Computed values

## β-Si3N4, complex formed by Si-site Ti and a H interstitial defect, charge 0, Cs symmetry, atom: the defect's H, with 1 N and 1 Ti as neighbours
DFT-r2SCAN results
∠N–H–Ti: 71 degrees